Computed values

A C atom (bonded to 3 H and C) of intact adsorbed EtSH on bare non-crystalline InGaZnO₄ (0.86 nm⁻² coverage) was studied in r2SCAN+rVV10 (remark: one small patch, and a learned potential made the glass; at best metastable, as a reacted form is lower), where its bond length C-H equals 1.09 Å, its bond length C-C equals 1.51 Å and its height above the adsorbate-free surface's top heavy atom equals 1.6 Å. Within RPBE//rev-vdW-DF2, the reaction WO2I2* → WO2I* + I* on W(110) (remark: this method puts whole depositions too far uphill) is found to have a reaction energy (each species adsorbed separately) of 0.01 eV. Within ωB97X-D3(BJ), gaseous i-C3F7⁺ (singlet, cation of: heptafluoroisopropyl radical) is found to have a shortest C-F bond length of 1.233 Å, a longest C-F bond length of 1.325 Å and a C-C bond length of 1.571 Å. An ordered monolayer of the alcohol C4H10O (R-OH → RO* + H*, R = butyl, H* on a surface anion) on clean alpha-Al₂O₃ (0001) (coverage 5.11 molecules nm⁻², 1 per surface cell) was studied in rev-vdW-DF2, where its number of gauche bonds in the tails equals 0 per cell, its mean number of bonds to the surface equals 1 per molecule and its bond length from the molecule's O to the surface's Al equals 1.72 Å. The metal atom (of those within 4 Å) whose 1s level changes most at interstitial H (charge +1) in amorphous indium gallium zinc oxide with an atomic ratio of In:Ga:Zn = 2:1:1 was studied in LAK ΔSCF on r2SCAN geometries (remark: not checked against measurements; a learned potential made the glass; without the cell's charged background, about 0.2 eV higher per unit of positive charge; some sites include a lasting rearrangement of the glass), where its core-level In 3d binding-energy shift (relative to its element's mean in the defect-free film, mean over 17 sites where that is In) equals 0.22 eV, its core-level In 3d binding-energy shift (relative to its element's mean in the defect-free film, lowest of 17 sites where that is In) equals -0.17 eV, its core-level In 3d binding-energy shift (relative to its element's mean in the defect-free film, highest of 17 sites where that is In) equals 0.69 eV, its core-level In 3d binding-energy shift (relative to its element's mean in the defect-free film, mean over the 9 sites where it's bonded to 5 O) equals 0.24 eV and its core-level In 3d binding-energy shift (relative to its element's mean in the defect-free film, mean over the 8 sites where it's bonded to 6 O) equals 0.19 eV. Within B3LYP-D4/C-PCM with no outer waters, aqueous [Ba(C4H4O6)(H2O)7] (distorted bicapped square antiprismatic, singlet, ligand bound by 2 alcohol OH and 1 carboxyl O, protonated at coordinated alcohol O ×2; ligand, in any protonation state: L-tartrate) is found to have a highest harmonic wavenumber of 3846 cm-1. Within HSE06 on r2SCAN+rVV10 geometries, brookite TiO2 with 1 Al for Ti and 1 V for Ti in 16 formula units (energetically preferred among sampled configurations, mechanically free) (remark: the same calculation in r2SCAN+rVV10 missed its lab check; these methods wrongly put other TiO2 phases below rutile; the brookite cell's phonons weren't tested) is found to have an energy relative to the rutile phase of -35.0 meV per formula unit. the aqueous HF/acetic acid etch step that breaks the Ge-Si bond of the SiGe model cluster GeH₂(SiH₃)-SiH₃ (3 additional explicit water molecules, 1 M preassociated etchant, direct pathway without adduct formation) was studied in PBE0-D3(BJ)/SMD//B3LYP-D4 (remark: this method missed its lab check; the change with temperature is unreliable; ωB97M-V's barriers for Ge and SiGe are far above those from measured etch rates), where its log10 of the Eyring rate per bond in s⁻¹ (80 °C, 1 mol/L of preassociated etchant) equals -13.2. Within RPBE, a Ta adatom on bare TaC(100) (remark: the same calculation in r2SCAN+rVV10 missed its lab check on barriers) is found to have a hopping diffusion barrier in the easiest direction of 0.423 eV. Within transition-state theory on r2SCAN+rVV10, the reaction Ge2H6 → GeH2* + H* + GeH3* (in which further bonds part too) on clean (100) surface of Si₀.₅Ge₀.₅ with p(2×2) ordering of buckled dimers (lateral cell area 1.22 nm², under 10 Pa of gas) (remark: this method missed its lab check on sticking probabilities; a lower path may exist; one random arrangement of the alloy; other bonds change too; with estimated vibrations) is found to have a log10 of the net rate per site in s⁻¹, ignoring competing reactions (150 °C) of -0.4, a log10 of the net rate per site in s⁻¹, ignoring competing reactions (250 °C) of -0.4, a log10 of the net rate per site in s⁻¹, ignoring competing reactions (350 °C) of -0.4 and a log10 of the net rate per site in s⁻¹, ignoring competing reactions (450 °C) of -0.4. Within r²SCAN, a vacancy of Ge in diamond-cubic Ge (Fd-3m) (in its lowest form at each charge) (remark: the spin is unsure) is found to have a transition level above valence band (0/-1) of 0.06 eV, a pressure coefficient of the transition level's height above the valence band (0/-1) of 20 meV/GPa and a pressure coefficient of the transition level's depth below the conduction band (0/-1) of 26 meV/GPa. Within PBEsol + Landauer transport, B at the Σ5 (001) twist grain boundary in fcc Rh (interstitial, 2.77 solute atoms per nm²) (remark: the same calculation in r2SCAN missed its lab check on pure metals' clean boundaries; the solute changed the boundary's structure; the functionals differ widely on the added resistance; may not be converged) is found to have a specific resistance added to the clean boundary's of 0.014 fΩ m², a specific resistance of 0.435 fΩ m², a mean electron reflection probability of 50.7 % and a Landauer conductance per area of 1.165 ×10¹⁵ S/m². Within ωB97M-V/SMD//B3LYP-D4, the aqueous reaction Si(CH3)3(NHSi(OH)3) + H3PO4 → Si(CH3)3(NH2) + Si(OH)3(OP(O)(OH)2) (1 molar in pure water, molecules treated as undissociated, explicit solvent omitted) (remark: checked against only a few measurements) is found to have a Gibbs energy of reaction at 25 °C of -27.8 kJ/mol and an electronic energy of reaction of -28.5 kJ/mol. Mn substituting for Zn at an intrinsic stacking fault (ISF) on (111) in zinc selenide (F4̄3m) (in the q = 0 charge state) was studied in HSE06 on r2SCAN geometries (remark: not checked against measurements), where its segregation energy (on the site nearest the fault plane, negative if bound) equals -0.018 eV. Within ωB97M-V//ωB97X-D3(BJ), gaseous SnMe3(SMe) (name: (methanethiolato)trimethyltin) (remark: the ion is at best metastable) is found to have a Sn 5p share of the extra electron's orbital in the relaxed anion of 34 %, a S 3p share of the extra electron's orbital in the relaxed anion of 22 %, a Sn 5s share of the extra electron's orbital in the relaxed anion of 19 %, a C 2p share of the extra electron's orbital in the relaxed anion of 12 %, a H 1s share of the extra electron's orbital in the relaxed anion of 4 % and a C 2s share of the extra electron's orbital in the relaxed anion of 4 %. Within HSE06 on r2SCAN geometries, a Zn atom (bonded to 5 O; 2.36 Å from the defect) at interstitial H (charge -1; as a hydroxyl; nearest metals Zn at 2.4 Å, In at 2.6 Å, In at 2.6 Å, In at 3.0 Å and In at 3.0 Å) in amorphous In-Ga-Zn oxide (In:Ga:Zn = 4:2:3) (remark: such values missed their lab check; a learned potential made the glass; it may ionize in a larger cell; metals trap two of the electrons, and in HSE06 such forms are almost never as stable as charge +1; includes a lasting rearrangement of the glass) is found to have a quadrupole coupling C_Q of ⁶⁷Zn of -10.9 MHz. Within ωB97M-V//ωB97X-D3(BJ), the electron-impact fragmentation of GeO(OH)₂ gas into the positive ion GeO(OH)⁺ and the negative ion OH⁻ (remark: not checked against measurements) is found to have a thermochemical threshold energy at 0 K of 11.51 eV. Within transition-state theory on RPBE//r2SCAN+rVV10, the etch step *AuF2 + *F → AuF3(g) (the Au is an adatom, and takes F from the terrace) on Au(111) with a terrace F density of 7.7 per nm² (in-plane supercell area: 1.16 nm2) (remark: not checked against measurements; a higher saddle may lie on the way; a lower path may exist; a structure isn't fully relaxed; the products lie above the transition state) is found to have a log10 of the rate constant of crossing the barrier in s⁻¹ (25 °C) of 2.7, a log10 of the rate constant of crossing the barrier in s⁻¹ (250 °C) of 6.8 and a log10 of the rate constant of crossing the barrier in s⁻¹ (600 °C) of 8.9. An O atom (in CO; bonded to C) of reacted Mo(CO)6 (split into C5MoO5 (on Mo and O) and CO (on Mo)) on Mo(110), with half a layer of O in threefold hollows (2×1) (coverage 0.89 per nm²) was studied in RPBE ΔSCF on r2SCAN+rVV10 geometries (remark: its lab check passed, but had no case like this; other products may be lower), where its core-level O 1s binding energy (from the Fermi level, calibrated to one measured line) equals 531.36 eV. Within HSE, an O vacancy occupied by two H in amorphous In-Ga-Zn oxide with In:Ga:Zn = 2:3:1 (avg. over sites) (remark: a learned potential made the glass; not checked against measurements) is found to have a reaction energy per H of filling the vacancy from H2 gas (negative if favourable) (charge 0 when empty and 0 when filled, Fermi level at the conduction band minimum) of 0.27 eV and a reaction energy per H of filling the vacancy from H2 gas (negative if favourable) (charge +2 when empty and 0 when filled, Fermi level at the conduction band minimum) of 0.09 eV. gaseous RuCpH(CO)⁻ (doublet, anion of: carbonyl(cyclopentadienyl)hydridoruthenium) was studied in ωB97X-D3(BJ), where its shortest Ru-C distance (center to ligand) equals 1.809 Å, its longest Ru-C distance (center to ligand) equals 2.333 Å, its Ru-H distance (center to ligand) equals 1.637 Å, its C-Ru-Cp angle equals 137 degrees, its C-Ru-H angle equals 87 degrees and its Cp-Ru-H angle equals 129 degrees. A vacancy of Si next to interstitial O in 4H-SiC (P63mc) (4H polytype, charge -1, spin 1/2, on the hexagonal site of Si, about Cs symmetry, nucleus: C with 4 Si at 1.87 to 1.89 Å, 2.87 Å from the atom with the most spin, mean of 2 alike) was studied in PBEsol on HSE06 geometries, where its isotropic ¹³C hyperfine coupling a equals 16.1 MHz, its axial ¹³C hyperfine coupling b (A∥ = a + 2b) equals 3.08 MHz and its net spin on the atom (in its Voronoi cell) equals 0.032 electrons. Within transition-state theory on optB88-vdW//r2SCAN+rVV10 (no better than guessing on published processes), the initial uptake of tricarbonyl(trimethylenemethane)ruthenium after the inhibitor acetic acid (100 Pa; a full layer wherever it stays) on H-Si(100) (2×1, singly terminated dimer atoms) relative to a-SiO₂ at a surface OH coverage of 4.1 nm⁻² (at 10 Pa precursor) (remark: r2SCAN+rVV10 missed its lab check on sticking probabilities; first steps on ideal surfaces, not a film's selectivity; one patch of a glass that a learned potential made; the limits are for a further step that takes 1 s or no time; the reference surface relaxed to a lower form; the slab has a lower form; this approach missed its lab check on selectivity; uptake on H-terminated Si is rough; uptake on SiO2 may be too high) is found to have a lower limit of log10 of the uptake rate on H-terminated Si over that on SiO2 (150 °C) of 0.4 and a upper limit of log10 of the uptake rate on H-terminated Si over that on SiO2 (150 °C) of 1.9. The Fe_Si defect in β-silicon nitride (charge -2, spin 2, about Cs symmetry, nucleus: Fe with 4 N at 1.95 to 1.97 Å, part of the defect and with the most spin) was studied in HSE (remark: transition-metal guests' couplings missed their lab check; the orbital term is left out, and may be large), where its isotropic ⁵⁷Fe hyperfine coupling a equals -14.7 MHz and its axial ⁵⁷Fe hyperfine coupling b (A∥ = a + 2b) equals -5.48 MHz.